ωB97M-V/SMD//B3LYP-D4 gives the aqueous cleavage of the Si-N bond of SiH(OH)2-NHSiH3 (a cluster model of silicon nitride) by F⁻ with NH4⁺ (3 further explicit waters, etchant at 1 mol/L, its parts already together, associative path) (remark: this method missed its lab check) a ΔE_el(separated reactants → reactant complex) of -53.8 kJ/mol, an electronic energy of the Si–F bond-forming first transition state with respect to the separated reactants of -35.8 kJ/mol, an electronic energy ΔE of the first intermediate (an adduct) with the separated reactants as zero of -50.0 kJ/mol, a ΔE(TS2, H transfer) relative to separated reactants of -8.8 kJ/mol, an electronic energy of the adduct intermediate IM2 with respect to the separated reactants of -51.1 kJ/mol and an electronic energy of TS3 (Si–N bond cleavage and H transfer) relative to separated reactants of -38.7 kJ/mol.
LAK on r2SCAN geometries predicts that an O atom (bonded to 1 In and 2 Ga; 3.01 Å from the defect) at an O vacancy (charge 0; the missing O was bonded to 3 Ga; nearest metals Ga at 1.5 Å, Ga at 1.6 Å, Ga at 2.4 Å, In at 3.4 Å and Ga at 3.4 Å) in amorphous In-Ga oxide (In:Ga = 1:1) (remark: such values missed their lab check; a learned potential made the glass) has a C_Q(¹⁷O) of 5.13 MHz.
HSE06 gives interstitial O near the interface of amorphous HfO2 on amorphous InGaZn4O7 (0.3 Å into the amorphous HfO2 from interface 2, bonded to 1 O at charge +2, bonded to 1 Hf + 1 In + 1 Zn at charge -2) (remark: one site in one model; shallow levels aren't counted; includes a wider rearrangement of the stack; the defect moves or rebonds away from this site; its depth differs with its charge) an equilibrium trap charge state with E_F at E_v of a-InGaZn4O7 of 2 e and an equilibrium defect charge in the n-type limit, E_F = E_C of amorphous InGaZn4O7 of -2 e.
ωB97M-V/SMD//B3LYP-D4 gives Ge(OGeH3)3-GeH3 + HF2⁻ in water, Ge-Ge bond cleavage (cluster model of native-oxide-capped germanium) (3 further explicit waters, etchant at 1 mol/L, associative path) (remark: this method missed its lab check) a ΔE_el(separated reactants → reactant complex) of -45.9 kJ/mol, an electronic energy of the Ge–F bond-forming first transition state with respect to the separated reactants of -15.0 kJ/mol, an electronic energy ΔE of the first intermediate (an adduct) with the separated reactants as zero of -37.0 kJ/mol, an electronic energy of the bond-cleaved second intermediate (new substituent at the center) measured from the reactants at infinite separation of 70.8 kJ/mol, an electronic energy of the third saddle point (H transfer) relative to the separated-reactant limit of 77.0 kJ/mol and a relative electronic energy of the product complex (separated reactants set to zero) of -73.7 kJ/mol.
ωB97M-V//r2SCAN+rVV10 gives the reaction Cd(OCH3)2* → Cd vacancy + Cd(OCH3)2(g) at a top Cd atom (originally bonded to 7 F) on CdF2 (111) surface (1.50 nm² cell) (remark: not checked against measurements; a state may be metastable) an etch product desorption energy of 4.99 eV.
HSE06 gives an Al–Mg defect pair (AlC–MgC) in C [Fd-3m] (charge +1, spin 1, about C3v symmetry, nucleus: C with 4 C at 1.53 to 1.54 Å, 2.39 Å from the atom with the most spin, mean of 6 alike) a ¹³C Fermi contact term a of 11.2 MHz, a dipolar part of the ¹³C hyperfine interaction, (A∥ − A_iso)/2 of 2.35 MHz, a Voronoi atomic spin population ρ of 0.033 electrons, a s-orbital spin population in the atom's PAW sphere of 0.004 electrons and a site-projected net spin of p character (PAW sphere) of 0.022 electrons.
PBEsol gives the band of the rock of CH3 bonded to Al (mixed with the rock of CH3 bonded to Al and Ru; the lower in wavenumber of 2 such; one mode per cell) at the reacting site after the step AlMe3 → AlMe2* + Me* on Ru(0001) with hcp-site O at one-quarter-monolayer coverage in a (2×2) arrangement (1.0 nm² cell) (remark: not checked against measurements; the product may have lower forms) a surface-normal component of the infrared intensity per cell of 2.0 km/mol.
HSE06 predicts that N_O + H near the interface of amorphous Al2O3 on amorphous In3GaZn2O8 (2.4 Å into the amorphous In3GaZn2O8 from interface 1) (remark: one site in one model; includes a wider rearrangement of the stack; the passivant doesn't stay bonded at the defect; not checked against measurements) has a detachment energy of hydrogen as a free atom, with the charge state staying at +1 of 3.73 eV.
transition-state theory on r2SCAN+rVV10 predicts that the reaction Si-O + H2S → Si-SH + H-O of one molecule with one Si-O bond in porous organosilicate glass (SiCOH) with two methyl groups to three Si (modelled as Si27C18O45H54) (at one 1.63 Å bond picked for a low transition state, with the attacked Si bonded to 3 O and 1 C, and the leaving O to 2 Si at an angle of 144° to the bond) (remark: not checked against measurements; the glass is a bond-switching model; rough, as the saddle's unstable mode wasn't resolved; no tunnelling or back reaction) has a decadic logarithm of the kinetic prefactor in s⁻¹ with the zero-point vibrational term at 900 °C of 10.9.
r2SCAN molecular dynamics gives the recoil ejection of SiF(NH2) from the surface of β-Si3N4(0001) with 6.0 NH2 and 6.0 NH per nm², then modified (added HF: 0.7 per nm²) (kick along the outward normal to the group SiF(NH2) as a whole, which has 2 Si-N bonds to the surface and whose Si lies 1.57 Å below the highest atom, 1.50 nm² cell at 0 K, one trajectory after a recoil of 13.35 eV, the departing fragment being the kicked atoms with any ligands that hung on them, less any that have broken away) (remark: may be off, as the trajectory didn't conserve energy well) a restoring force on the departing fragment at 184.28 fs of 0.53 eV/Å and a restoring force on the departing fragment at 237.38 fs of 0.94 eV/Å.
LDA + Kubo-Greenwood on PBEsol geometries gives antimony atoms randomly occupying silicon lattice sites in TiSi2 [Fddd] (11.9 per 100 lattice sites, or 18% of the Si sites, atoms at rest, averaged over directions) (remark: the extrapolation to zero broadening is over 20% unsure) a residual resistivity ρ_0 of 17.9 μΩ cm and a ratio of residual resistivity ρ_0 to defect content of 1.5 μΩ cm per % of sites.
harmonic transition-state theory on RPBE//rev-vdW-DF2 predicts that the reaction SiH3Cl* → SiH2Cl* + H* on Si-terminated IrSi(011) (axes b < a < c) precovered with 7.6 Si per nm² (1.57 nm² cell) has a log10(k_rev/s⁻¹) at 300 °C, per site at unit coverages of 1.3 and a log10 of the reactive sticking coefficient at 300 °C of -8.0.
r2SCAN predicts that a Ga atom (bonded to 5 O; 3.75 Å from the defect) at an O vacancy holding one H (charge +1; as H on metal; the missing O was bonded to 3 In and 1 Ga; nearest metals In at 2.0 Å, In at 2.1 Å, Ga at 2.1 Å, In at 2.7 Å and Ga at 3.7 Å) in a-In-Ga-O (cation ratio In:Ga = 3:1) (remark: not checked against measurements; a learned potential made the glass; without the cell's charged background, about 0.2 eV higher per unit of positive charge; with the core hole its sign may differ) has a Ga 1s XPS binding energy shift (initial-state approximation) referenced to the mean of all Ga sites in the defect-free film of -0.28 eV and an initial-state gallium 1s core-electron binding energy minus that of the same atom without the defect of 0.07 eV.
r2SCAN gives a Zn atom (bonded to 4 O; 3.65 Å from the defect) at an O vacancy holding one H (charge -1; as H on metal; the missing O was bonded to 2 In and 2 Zn; nearest metals Zn at 1.8 Å, In at 2.3 Å, In at 2.4 Å, Zn at 2.7 Å and Zn at 3.6 Å) in a-In-Zn-O (cation ratio In:Zn = 1:5) (remark: not checked against measurements; a learned potential made the glass; it may ionize in a larger cell; metals trap two of the electrons, and in HSE06 such forms are almost never as stable as charge +1; without the cell's charged background, about 0.2 eV higher per unit of positive charge; with the core hole its sign may differ) a Zn 1s XPS binding energy shift (initial-state approximation) referenced to the mean of all Zn sites in the defect-free film of 0.30 eV and an initial-state zinc 1s core-electron binding energy minus that of the same atom without the defect of 0.33 eV.
r2SCAN predicts that a freestanding nanowire (growth direction [2-1-10], diameter 1.25 nm) of Re [P63/mmc] (23 atoms per repeat) has a N(E_F) of 0.925 states/(eV atom).
r2SCAN+rVV10//rev-vdW-DF2 gives the reaction 2 Ni(Me-amd)2(g) + 11/2 [AlH(CH3)2]2(g) → Ni2Al3(s) + 2 Al(Me-amd)(CH3)2(g) + 6 Al(CH3)3(g) + 2 CH3NC(CH3)NCH2(g) + 13/2 H2(g) (Me-amd: N,N'-dimethylacetamidinate) (remark: this method missed its lab check, putting depositions too far uphill) a reaction energy without zero-point or thermal corrections of -1.05 eV, a Gibbs reaction energy at 200 °C, all gases at 1 bar each of -7.70 eV, a Gibbs reaction energy at 300 °C, all gases at 1 bar each of -8.93 eV and a Gibbs reaction energy at 400 °C, all gases at 1 bar each of -10.18 eV.
ωB97M-V//ωB97X-D3(BJ) gives the gas-phase reaction MoCp2 + SiF(OH)(OSiH3)2 → MoH(OSiF(OSiH3)2)Cp2 (second reactant: a molecular model of a silanol beside a fluoride; surface modeled: silica) (remark: not checked against measurements) a Δ_rH(298 K) of -125.1 kJ/mol, a Gibbs free energy of reaction at 100 °C and 1 bar of -38.0 kJ/mol, a Gibbs free energy of reaction at 200 °C and 1 bar of -15.0 kJ/mol, a Gibbs free energy of reaction at 300 °C and 1 bar of 7.8 kJ/mol and a Gibbs free energy of reaction at 400 °C and 1 bar of 30.4 kJ/mol.
ωB97M-V/SMD//B3LYP-D4 gives the aqueous cleavage of the Al-N bond of Al(OH)2(H2O)-NHAl(OH)2(H2O) (a cluster model of AlN) by HF2⁻ with NH4⁺ (3 further explicit waters, etchant at 1 mol/L, its parts already together, a path on which the metal first binds the new group) (remark: this method missed its lab check; includes the metal's uptake of water; the metal may hold too few waters; forms with a further bridge, which can be much lower, were left out) a relative electronic energy of the product complex (separated reactants set to zero) of -210.5 kJ/mol.
r2SCAN ΔSCF gives a Ga atom (neighbours O at 1.80, 1.88 and 1.91 Å; H at 1.74 Å; nearest metal In at 3.21 Å; 1.74 Å from the defect) at an O vacancy holding two H (charge +2; as one H on metal and a hydroxyl; the missing O was bonded to 2 In and 1 Ga; nearest metals Ga at 1.9 Å, In at 2.2 Å, In at 2.2 Å, In at 3.4 Å and In at 3.7 Å) in amorphous In-Ga oxide (In:Ga = 2:1) (remark: not checked against measurements; a learned potential made the glass; without the cell's charged background, about 0.2 eV higher per unit of positive charge) a ΔBE(Ga 2p) relative to the Ga mean in the defect-free film of 0.51 eV.
r2SCAN with half a core hole predicts that an O atom (of a hydroxyl; neighbours Ga at 1.93 Å (which has 4 O), Ga at 2.17 Å (5 O); H at 0.971 Å; 0.97 Å from the defect) at interstitial H (charge +1; as a hydroxyl; nearest metals Ga at 2.4 Å, Ga at 2.7 Å, Ga at 2.7 Å, Ga at 3.4 Å and In at 3.5 Å) in amorphous multicomponent oxide with In, Ga and Zn cations in a mole ratio of 2:3:1 (1 eV broadening, energy scale calibrated to ZnO's measured peak) (remark: such values missed their lab check; a learned potential made the glass) has a photon energy at which the O K-edge absorption cross section first reaches 0.25 Mb of 534.60 eV, an O K-edge XAS centroid (528–548 eV) of 540.01 eV, an O K-edge XAS peak position (1st of 3 peaks) of 537.0 eV, an energy of the 2nd of 3 maxima in the oxygen K-edge X-ray absorption spectrum of 539.6 eV and an energy of the 3rd of 3 peaks in the O K-edge XAS spectrum of 545.8 eV.
harmonic transition-state theory on rev-vdW-DF2 gives the reaction NiCp(NO)* → Ni(cyclo[CCHCHCHCH])(NO)* + H* on Al/Ni-terminated NiAl(110) precovered with 6.4 CH3 per nm² (0.94 nm² cell) (remark: this method missed its lab check on clean surfaces' barriers; the layer rearranges into a higher form than its reference, and a lower one may exist; may be too fast, as any rise to the separated fragments isn't counted) a decadic logarithm of the forward rate coefficient in s⁻¹ at 200 °C of -9.3, a decadic logarithm of the forward rate coefficient in s⁻¹ at 300 °C of -5.4, a decadic logarithm of the forward rate coefficient in s⁻¹ at 400 °C of -2.6 and a log10 of the probability of reaction per impinging gas molecule at 300 °C, provided the layer does not block it of -9.5.
PBE0-D3(BJ) on r2SCAN+rVV10 geometries gives the reaction Si-O + HCl → Si-Cl + H-O of one molecule with one Si-O bond in densified amorphous SiO2 network (at one 1.65 Å bond picked for a low transition state, with the attacked Si bonded to 4 O, and the leaving O to 2 Si at an angle of 116° to the bond) (remark: barely checked against measurements; the glass is a bond-switching model; probably about 0.2 eV too low, to judge by coupled cluster on molecules) a reaction barrier measured from the free molecule and the empty glass of 0.76 eV and a barrier to reaction from the molecule's energetically most favourable state beside the bond of 1.15 eV.
rev-vdW-DF2 predicts that Ir(cyclo[C(CHCH3)CHCHCHCH])* on Ir(111) precovered by N (3.9 per nm²) (1.03 nm² cell) has a net charge of the adsorbed species by Bader analysis of 0.28 e, an adsorption-induced work function change of -1.48 eV and an ω_max of the adsorbate (harmonic) of 3157 cm⁻¹.
ωB97M-V/SMD//B3LYP-D4 gives Si(CH3)(OH)2–NHSiH3 + H2O (aqueous Si–N cleavage assisted by NH3, SiCN cluster model) (3 further explicit waters, etchant at 1 mol/L, associative path) (remark: this method missed its lab check) a ΔE_el(separated reactants → reactant complex) of -43.4 kJ/mol, a ΔE_elec of TS1 (Si–O formation, H transfer) vs. separated reactants of 0.2 kJ/mol, an electronic energy ΔE of the first intermediate (an adduct) with the separated reactants as zero of -20.1 kJ/mol, a ΔE(TS2, H transfer) relative to separated reactants of 7.4 kJ/mol, an electronic energy of the adduct intermediate IM2 with respect to the separated reactants of -36.5 kJ/mol and a relative electronic energy of TS3 (Si-N scission, separated reactants set to zero) of -35.0 kJ/mol.